DFT results

Q: What does r2SCAN give for MgIn3 in Cmce?
A: The theoretical density is 6.10 g cm⁻³, the cohesion energy is 2.28 eV/atom and the total DOS at the Fermi energy is 0.351 per eV per atom.

Q: What does r2SCAN+U+rVV10 give for KMn3O6 in Cmcm?
A: The theoretical density is 3.58 g cm⁻³ and the energy above the convex hull of competing phases is 25 meV per atom.